Calculations on Ag1 Al3 Au1 Sr1 [P6₃/mmc] with DFT-r2SCAN yield an E_f of -0.44 eV/atom.
With DFT-HSE06, we obtain for ordered Cd₀.₅Zn₀.₅Se [Pmc2₁] an E_f of -0.81 eV/atom.
Calculations on Al1 As3 In2 [C222₁] with DFT-r2SCAN yield an E_f of -0.47 eV/atom.
Calculations on Li2ZnAsS4 [I-42m] with rev-vdW-DF2 (remark: doubtful: it includes the strain energy of another functional's geometry) yield an E_f of -0.77 eV/atom.
Calculations on Ag2 I4 Zn1 [P-42m] with DFT-PBEsol yield an E_f of -0.53 eV/atom.
Calculations on ordered In₀.₂Al₀.₈Sb [Imm2] with AM05 (remark: doubtful: it includes the strain energy of another functional's geometry) yield an E_f of -0.08 eV/atom.
With PET-OMat-S (machine-learned potential), we obtain for ordered Rb₀.₅Li₀.₅Cl [P4/nmm] an E_f of -2.03 eV/atom.
With DFT-PBEsol, we obtain for TaNi2P2 [P-3m1] an E_f of -0.71 eV/atom.